Calculated properties

| compound | case | functional | remark | result |
|---|---|---|---|---|
| elementary step PF3* + * → PF2* + F* on Rh(111) | - | RPBE//rev-vdW-DF2 | - | activation energy from the adsorbed reactant 1.19 eV; apparent activation barrier, referenced to the gas-phase reactant -0.01 eV |
| ligand dissociation step Ru[C(CH2)3](CO)2(ad) → Ru(CO)2(ad) + C(CH2)3(ad) at the (10-15) face of Ru | tmm: trimethylenemethane | optB88-vdW//rev-vdW-DF2 | the same calculation in rev-vdW-DF2 missed its lab check; the saddle is mainly another motion than the bond's breaking | activation energy from the adsorbed reactant 0.26 eV |
| SiN* → N* + Si* on Al-terminated θ-CuAl2(001) | - | RPBE//rev-vdW-DF2 | the saddle has no imaginary mode on a rigid slab | activation energy from the adsorbed reactant 0.30 eV |
| the reaction Ti(CH3CH(CH3)O)3(NH)* → Ti(CH3CH(CH3)O)3N* + H* on N/Ti-terminated TiN(100) | - | RPBE//rev-vdW-DF2 | - | activation energy from the adsorbed reactant 1.45 eV |
| dissociation of adsorbed Al(Me-amd)(CH3) into adsorbed Al(CH3) and adsorbed Me-amd on the Al/Co-terminated (110) surface of CoAl | Me-amd: N,N'-dimethylacetamidinate | rev-vdW-DF2 | this method missed its lab check | activation energy from the adsorbed reactant 0.16 eV |
| MoOI4(ads) → MoI4(ads) + O(ads) on hexagonal MoSi2(10-11) (Si termination) | - | RPBE//rev-vdW-DF2 | the saddle has no imaginary mode on a rigid slab; further bonds break past the saddle | activation energy from the adsorbed reactant 0.26 eV; apparent activation barrier, referenced to the gas-phase reactant -1.56 eV |
| dissociation of adsorbed Mo(CH2CHCH2) into Mo* and CH2CHCH2* on Mo(321) | - | optB88-vdW//rev-vdW-DF2 | the same calculation in rev-vdW-DF2 missed its lab check; the barrier may be too low, as DFT didn't follow the whole path | activation energy from the adsorbed reactant 0.63 eV |
| OH* dissociation to H* and O* on the Si-terminated CoSi2(111) surface | - | rev-vdW-DF2 | this method missed its lab check | activation energy from the adsorbed reactant 0.96 eV |
| surface reaction OH_ad → H_ad + O_ad on the Al termination of γ-TiAl(110) | - | rev-vdW-DF2 | this method missed its lab check | activation energy from the adsorbed reactant 0.52 eV |
| CH3CH(CH3)O* → CH3C(CH3)O* + H* on C49 TiSi2(021) (Si-terminated, a < c < b setting) | - | rev-vdW-DF2 | this method missed its lab check | activation energy from the adsorbed reactant 1.58 eV |
| the reaction CCC* → C2* + C* on Ru/Si-terminated CsCl-type RuSi(110) | - | r²SCAN+rVV10//rev-vdW-DF2 | the same calculation in rev-vdW-DF2 missed its lab check; the barrier may be too low, as DFT didn't follow the whole path | activation energy from the adsorbed reactant 1.90 eV |
| reaction W((CH3)3CN)(N(CH3)2)2* → W((CH3)3CN)(N(CH3)2)* + N(CH3)2* on W(110) | - | optB88-vdW//rev-vdW-DF2 | the same calculation in rev-vdW-DF2 missed its lab check | activation energy from the adsorbed reactant 1.04 eV |
| CNH* dissociation into NH* and C* on Ni(111) | - | RPBE//rev-vdW-DF2 | - | activation energy from the adsorbed reactant 1.88 eV |
| the reaction SiICH2CHCH2* → CH2CHCH2* + SiI* on Si-terminated PtSi(011) (axes b < a < c) | - | rev-vdW-DF2 | this method missed its lab check | activation energy from the adsorbed reactant 0.59 eV |
| bond cleavage in CH3CH* to yield CH3* and CH* on the Si-terminated HfSi(210) slab (bulk cell with b < c < a) | - | RPBE//rev-vdW-DF2 | - | activation energy from the adsorbed reactant 1.50 eV |
| elementary step Si2Cl6* → 2 SiCl3* on TiSi(210) with Si termination (indexed with b < c < a) | - | RPBE//rev-vdW-DF2 | DFT didn't follow the whole path; the reactant is unbound in this method, so this means little | activation energy from the adsorbed reactant 0.71 eV |
| Al(Me-amd)I2* → Al(Me-amd)I* + I* on the Al/Ni-terminated NiAl(110) surface | Me-amd: N,N'-dimethylacetamidinate | optB88-vdW//rev-vdW-DF2 | the same calculation in rev-vdW-DF2 missed its lab check; an earlier saddle may be higher | activation energy from the adsorbed reactant 0.12 eV; apparent activation barrier, referenced to the gas-phase reactant -1.71 eV |
| decomposition of adsorbed CH3C(CH2)NC(CH2)N to adsorbed CH3CCH2 and adsorbed CH2C(N)N on Ni/Si-terminated NiSi(111) | - | rev-vdW-DF2 | this method missed its lab check | activation energy from the adsorbed reactant 1.33 eV |
| SiF2I2(a) → SiFI2(a) + F(a) on CoSi(100)-Co/Si | - | RPBE//rev-vdW-DF2 | only an estimate, as no saddle converged | activation energy from the adsorbed reactant 0.90 eV; apparent activation barrier, referenced to the gas-phase reactant 0.74 eV |
| the reaction Al(CH3)3I* → Al(CH3)2I* + CH3* on Cu(111) | - | RPBE//rev-vdW-DF2 | an adsorbate has partly split | activation energy from the adsorbed reactant 0.85 eV |
| decomposition of adsorbed Al(CH3)ClF to adsorbed AlClF and adsorbed CH3 on Al/Rh-terminated RhAl(110) | - | r²SCAN+rVV10//rev-vdW-DF2 | the same calculation in rev-vdW-DF2 missed its lab check | activation energy from the adsorbed reactant 0.25 eV; apparent activation barrier, referenced to the gas-phase reactant -1.90 eV |
| *SiF3N(CH3)2 → *SiF2N(CH3)2 + *F on TaSi2(10-12) (Si-terminated) | - | rev-vdW-DF2 | this method missed its lab check; DFT didn't follow the whole path | activation energy from the adsorbed reactant 0.53 eV; apparent activation barrier, referenced to the gas-phase reactant -0.05 eV |
| the reaction Ir(MeCp)(cod)* → Ir(cyclo[C(CH2)CHCHCHCH])(cod)* + H* on Ir(111) precovered with 0.6 (MeCp) per nm² | 1.61 nm² cell, cod: 1,5-cyclooctadiene | rev-vdW-DF2 | this method missed its lab check on clean surfaces' barriers | activation energy from the adsorbed reactant 0.73 eV |
| *SiHCl2 → *SiHCl + *Cl on NbSi2(10-12) (Si-terminated) | - | r²SCAN+rVV10//rev-vdW-DF2 | the same calculation in rev-vdW-DF2 missed its lab check | activation energy from the adsorbed reactant 0.17 eV |
| reaction Ta(N(CH3)2)3(NH3)* → Ta(HN(CH3)2)(N(CH3)2)2(NH2)* on N-terminated ε-TaN(10-11) | - | rev-vdW-DF2 | this method missed its lab check | activation energy from the adsorbed reactant 0.83 eV |
| the reaction CH3Cl* → CH3* + Cl* on Co(0001) | - | rev-vdW-DF2 | this method missed its lab check | activation energy from the adsorbed reactant 0.50 eV; apparent activation barrier, referenced to the gas-phase reactant 0.03 eV |
| the reaction SiCl2F2* → SiClF2* + Cl* on Si-terminated MnP-type RhSi(011) (axes b < a < c) | - | optB88-vdW//rev-vdW-DF2 | the same calculation in rev-vdW-DF2 missed its lab check | activation energy from the adsorbed reactant 0.81 eV; apparent activation barrier, referenced to the gas-phase reactant 0.33 eV |
| elementary step MoO(NH)Cl2* → MoONCl2* + H* on β-Mo2N(001) (Mo/N termination) | - | RPBE//rev-vdW-DF2 | - | activation energy from the adsorbed reactant 1.21 eV |
| reaction Al(C2H5)2(MeCp)* → Al(C2H5)(MeCp)* + C2H5* on Al/Sc-terminated Al3Sc(111) | - | optB88-vdW//rev-vdW-DF2 | the same calculation in rev-vdW-DF2 missed its lab check | activation energy from the adsorbed reactant 0.53 eV; apparent activation barrier, referenced to the gas-phase reactant -1.23 eV |
| Al–Cl bond cleavage (Al(N(CH3)2)3Cl* → Al(N(CH3)2)3* + Cl*) on the Al/Ir termination of IrAl(110) | - | RPBE//rev-vdW-DF2 | - | activation energy from the adsorbed reactant 0.91 eV |
| Ta(CH3)* → Ta* + CH3* on the Al-terminated (110) surface of Al3Ta | - | rev-vdW-DF2 | this method missed its lab check | activation energy from the adsorbed reactant 0.91 eV |
| decomposition SiCl3* → SiCl2* + Cl* over Ni-terminated δ-Ni2Si(100), indexed with b < a < c | - | optB88-vdW//rev-vdW-DF2 | the same calculation in rev-vdW-DF2 missed its lab check | activation energy from the adsorbed reactant 0.37 eV |